* B in an interstitial site at the commensurate RuAl(110)/3C-SiC(111) interface with Si termination on the SiC side, most stable interstitial site, one solute atom per 1.64 nm², matched at 13:20 surface cells, rotated by 16.1°, SiC strained by 0.8% and -1.3%: r2SCAN meta-GGA (remark: not checked against measurements; an idealized interface, with no sites tried inside the SiC; the host has moments that may be an artifact) segregation energy, E_seg, with the solute at an interstitial site in bulk RuAl as reference (negative for attraction) -1.40 eV
* gold in Fm-3m, #225, substitutional Bi on the Au site at the (111) intrinsic stacking fault: r2SCAN (VASP) defect relaxation volume away from the fault, in the bulk-like region 11.4 Å³
* diamond cubic Si in Fd-3m, Au on Si's site next to interstitial H, charge +1, spin 1/2, about C1 symmetry, nucleus: Si with 4 Si at 2.35 to 2.36 Å, 3.78 Å from the atom with the most spin: HSE06 hybrid DFT (remark: the isotropic part lacks core polarization) weakest principal silicon-29 hyperfine coupling -10.3 MHz, ²⁹Si hyperfine parameter A_2 (principal values ordered by magnitude) -10.7 MHz, ²⁹Si principal hyperfine coupling constant of largest magnitude -23.4 MHz
* molybdenum phosphide in P-6m2, #187, freestanding 0.44-nm-diameter nanowire oriented along the [10-10] direction, 6 atoms/cell, cell formula Mo3P3: RPBE on rescaled r2SCAN geometries (remark: this method missed its lab check on elements' work functions; partly reconstructed from the ideal cut) Φ 4.43 eV
* gas-phase electron–SI2 collision process yielding the SI⁺ fragment ion, a neutral I atom and 2 free electrons: ωB97M-V//ωB97X-D3(BJ) (remark: not checked against measurements) reaction threshold energy from thermochemistry at 0 K 10.58 eV
* bixbyite indium(III) oxide in Ia-3, #206, Ga–H complex (Ga_In–H_i), charge +1, C1 symmetry, atom: the defect's H, with 1 O as neighbours: r2SCAN meta-GGA largest eigenvalue of the on-site force-constant matrix (all other atoms held fixed) 39.8 eV/Å², self-force constant along the middle principal axis with the rest of the lattice frozen 3.72 eV/Å², minimum principal value of the onsite force-constant tensor Φ_ii (all other atoms clamped) 2.91 eV/Å², H − D isotopic difference in harmonic zero-point vibrational energy (ZPVE) 91 meV
* bare Ru(0001), C atom (in C3H9Si; bonded to 3 H and Si) of reacted SiMe3Cl (split into C3H9Si (on Ru) and Cl (on Ru)), coverage 0.99 per nm²: r2SCAN+rVV10 (remark: other products may be lower) shortest C–H bond 1.09 Å, largest bond length d(C–H) 1.10 Å, r(C-Si) 1.89 Å, vertical offset Δz from the highest non-H atom of the pre-adsorption surface 3.4 Å
* wurtzite-type ZnO with magnesium substituted on 50% of the cation sites, (0001) film, ε_xx = ε_yy = -3%, single SQS cell (Zn24Mg24O48): r2SCAN+rVV10 (remark: this method missed its lab check) ε_xx^∞ (x ⊥ c) 3.38, ε_∞,∥ 3.50
* α-GeSe in Pnma, interstitial C: r2SCAN+rVV10 with HSE06 band edges (remark: a lower state may be missing; a charge may not be stable) (-/2-) charge transition level above the VBM 0.53 eV, (-/2-) charge transition level below the CBM 0.83 eV
* electron-impact ion-pair formation from gas-phase RuOCl4 giving RuOCl3⁺ and Cl⁻: B2GP-PLYP-D3(BJ)//ωB97X-D3(BJ) (remark: not checked against measurements) reaction threshold energy from thermochemistry at 0 K 7.93 eV
* gas-phase reaction e + SiF2Cl → SiF2 + Cl⁺ + 2e: PBE0-D3(BJ)//ωB97X-D3(BJ) (remark: not checked against measurements) reaction threshold energy from thermochemistry at 0 K 15.77 eV
* anatase-type TiO2 doped with 1 Ti-site Y and 1 O-site F per 16 formula units, lowest-energy ordering sampled, stress-free Pm structure: r2SCAN+rVV10 (remark: not checked against measurements) effective number of neighbours coordinating yttrium 5.8, largest Y displacement magnitude u_max from ideal positions 0.01 Å, largest O displacement magnitude u_max from ideal positions 0.38 Å, largest F displacement magnitude u_max from ideal positions 0.62 Å
* the gas-phase reaction Ga(tBu)3 + NH3 → Ga(tBu)2(NH2) + isobutane: transition-state theory on ωB97M-V//PBE0-D3(BJ) (remark: not checked against measurements; the barrier from the reactants' complex may be much higher) log10 of the pseudo-first-order rate coefficient (s⁻¹) at 200 °C under 100 Pa of the co-reactant -5.0, log10 of the pseudo-first-order rate coefficient (s⁻¹) at 300 °C under 100 Pa of the co-reactant -3.7, log10 of the pseudo-first-order rate coefficient (s⁻¹) at 400 °C under 100 Pa of the co-reactant -2.8
* wurtzite AlN doped with 16.7% Sc on the cation sites, with the dopants aligned in continuous columns along the c axis, fully relaxed Al40Sc8N48 supercell, single-domain: r2SCAN meta-GGA e33 piezoelectric coefficient 1.95 C/m2, e31 piezoelectric coefficient -0.67 C/m2, e15 piezoelectric coefficient -0.27 C/m2, clamped-film piezoelectric coefficient e31,f -1.44 C/m2
* gaseous GaMe2(PMe3), name: dimethyl(trimethylphosphine)gallium: ωB97M-V//ωB97X-D3(BJ) (remark: not checked against measurements) adiabatic ionisation energy 4.61 eV
* gaseous RuCl3⁻, anion of: ruthenium trichloride: ωB97M-V//ωB97X-D3(BJ) lowest-energy spin multiplicity 5
* Ge dangling bond back-bonded to two Ge and one O near the GeO2/Ge(001) interface, 0.9 Å into the Ge from interface 1, total charge 0, reaction: Ge-H + H2O → Ge-OH + H2: r2SCAN meta-GGA (remark: one path at one site in one model; an end point may not be fully relaxed; more than one step, with one saddle converged; the path dips below its start; the products have a lower arrangement; only H's modes are counted; not checked against measurements) change in forward barrier height due to zero-point energy, for hydrogen -0.180 eV, zero-point energy contribution to the forward reaction barrier for deuterium -0.127 eV, ZPVE correction to the reverse reaction barrier with H -0.068 eV, zero-point vibrational energy correction to the reverse activation barrier, deuterium isotope -0.048 eV, reaction-energy shift from zero-point motion for ¹H -0.112 eV, ZPE correction to ΔE_rxn with D in place of H -0.079 eV
* InAs (F-43m) at 6.25% Al occupancy of the In site (1.1×10²¹ Al atoms per cm³), periodic neutral dopants, pristine r2SCAN+rVV10 cell: r2SCAN meta-GGA (remark: not checked against measurements) average linear lattice expansion if the cell were free to relax -0.461 %, fractional lattice constant change divided by dopant number density -4.15 Å³, computed shift in band-gap energy when only the dopants' lattice strain is included 0.076 eV
* WSi2 in I4/mmm, neutral Si vacancy, removed Si referred to the pure element: r2SCAN meta-GGA (remark: not checked against measurements; vacancy energies converge slowly with the cell's size in this crystal) E_f 1.9 eV
* aqueous deprotonation step [Ta(O2)2(OH)2(H2O)]⁻ → [Ta(O2)2(OH)3]²⁻ + H⁺, ligand, in any protonation state: peroxide: r2SCAN-D4/SMD//B3LYP-D4 with no outer waters and a literature proton hydration energy (remark: the same calculation in ωB97M-V/SMD missed its lab check; the method's mean absolute error on like measurements is 4.0 log units) acidity constant pK_a at 25 °C 9.6
* amorphous 3:1:1 indium-gallium-zinc oxide, O atom (neighbours Zn at 2.09 Å (which has 4 O), In at 2.14 Å (4 O), In at 2.15 Å (6 O), In at 2.33 Å (5 O); 2.88 Å from the defect) at an O vacancy (charge +1; the missing O was bonded to 4 In; nearest metals In at 2.1 Å, In at 2.2 Å, In at 2.5 Å, In at 2.6 Å and In at 3.6 Å): HSE06 on r2SCAN geometries (remark: a learned potential made the glass; the structure isn't a minimum in HSE06; this form is never the stable one in HSE06) spin-up minus spin-down s-electron count in the atomic PAW sphere 0.004 electrons, p contribution to the atom's net spin in its projector augmented-wave (PAW) sphere 0.059 electrons
* gas-phase reaction ZnH(NH2) → ZnH + NH2: a collision-limit estimate on CCSD(T)//PBE0-D3(BJ) (remark: not checked against measurements) upper limit of log10 k∞ (k∞ in s⁻¹) at 200 °C -23.4, upper limit of log10 k∞ (k∞ in s⁻¹) at 300 °C -16.4, upper limit of log10 k∞ (k∞ in s⁻¹) at 400 °C -11.4
* reaction GeF(NH2)(g) + e⁻ → Ge(NH2)(g) + F⁻(g): ωB97M-V//ωB97X-D3(BJ) (remark: not checked against measurements) reaction threshold energy from thermochemistry at 0 K 2.18 eV
* zinc-blende aluminum antimonide, O in an interstitial position, q = -2, defect density 1×10²⁰ cm⁻³, without phonon-carrier scattering: PBEsol (partly with r2SCAN force constants) + T-matrix and Boltzmann transport (remark: the same calculation in r2SCAN missed its lab check on dopants that give free carriers; the defect's scattering is probably a little low) loss of lattice thermal conductivity (LTC) at 300 K 59 %, defect-induced thermal resistivity at 300 K 36 m K/kW